Simulation summary

[DFT-r2SCAN] Al₂Ni₅Ti (space group I4/mmm): mean atomic volume = 12 Å3/atom
[r²SCAN+rVV10] PtRhTe4 (space group P2/m): DOS(EF) (with SOC) = 0.26 per eV per atom
[DFT-r2SCAN] ZrSe (space group P63/mmc): mean atomic volume = 20 Å3/atom
[DFT-r2SCAN] CaInGaF6 (space group P312): effective mass of electrons = 0.66 m0
[DFT-r2SCAN] SnAg₃P₇ (space group P2₁/m): occupation n_3p per P atom = 3.5, centroid of the occupied P 3p PDOS (E_VBM = 0) = -4.41 eV
[DFT-r2SCAN] Sc5Ge3S (space group P63/mcm) (remark: metallic, and in good metals electrons carry most of the heat): Wiedemann–Franz estimate of κe at room temperature = 6.9 W/m·K, bulk-to-shear modulus ratio = 1.36, longitudinal sound velocity = 6.38 km s⁻¹, transverse sound velocity = 3.88 km s⁻¹, Debye sound velocity vD = 4.29 km s⁻¹, Debye temp. = 478 K, minimum lattice thermal conductivity = 1.1 W/m·K
[DFT-r2SCAN] Tm₄N₂S₃ (space group C2/m): me* along b = 0.42 m0, electron mass 6° off the a-axis = 2.2 m0, electron effective mass at 6° from the normal to the ab plane = 6.2 m0
[DFT-r2SCAN] BiLa₂O₅ (space group C2): hole effective mass along a direction 17° from [101̄] = 3.5 m0, hole effective mass along a direction 17° from [101] = 4.4 m0, effective hole mass parallel to b = 12 m0
[DFT-HSE06] MgCs₄Cl₆ (space group R3̄c): calculated minimum direct band gap = 6.06 eV, calculated energy gap including spin-orbit interaction = 6.02 eV
[DFT-r2SCAN] ordered Hf₀.₅Ti₀.₅SiO₄ (space group I4̄m2): DOS effective mass md* of the conduction band = 11 m0, CB effective density of states at room temperature = 8.9e+20 cm^-3, splitting between the lowest and second-lowest conduction bands = 0.48 eV, valence-band hole effective mass = 2.3 m0, hole density-of-states effective mass = 2.9 m0, NV (300 K) = 1.2e+20 cm^-3
[DFT-r2SCAN] AlNiSc₂ (space group P4/mmm): average interband ε₂ between 800 and 2500 nm = 30
[r²SCAN shifted to the HSE06 gap] PdYF₇ (space group P2₁/c): n(589 nm) nearly ⊥ ab = 1.71, b-axis refractive index at 589 nm = 1.71, refractive index at 589 nm for light polarized at 7° to a = 1.73
[r²SCAN+rVV10] Ba3ThTe7 (space group Imm2): ΔEf = -1.6 eV per atom
[DFT-r2SCAN] Ir₄RhY₂B₄ (space group Fmmm): stiffness coefficient c11 = 465 GPa, stiffness coefficient c12 = 108 GPa, stiffness coefficient c13 = 123 GPa, stiffness coefficient c22 = 330 GPa, stiffness coefficient c23 = 153 GPa, stiffness coefficient c33 = 449 GPa
[DFT-r2SCAN] HgGaAlS4 (space group I-4): average volume of mercury atoms by Bader partitioning = 24.1 Å³, average volume of gallium atoms by Bader partitioning = 12.5 Å³, average volume of aluminum atoms by Bader partitioning = 5.2 Å³, average volume of sulfur atoms by Bader partitioning = 29.4 Å³
[r²SCAN+U] KCe(SO₄)₂·H₂O (space group P2₁/c): ⟨q_Bader⟩(K) = 0.91 e, ⟨q_Bader⟩(Ce) = 2.34 e, ⟨q_Bader⟩(H) = 0.63 e, ⟨q_Bader⟩(S) = 4.08 e, ⟨q_Bader⟩(O) = -1.41 e